Simulation summary

## In2Te [P-3m1, trigonal]
r2SCAN+rVV10 results
E_f: -0.21 eV atom⁻¹
experiment: In2Te (orthorhombic, Pnnm): formation enthalpy -79.9 kJ/mol, or -0.276 eV/atom (298 K)

## GaBr2O4(ClO2) [P21/m, monoclinic]
r²SCAN results
E_f: -0.24 eV atom⁻¹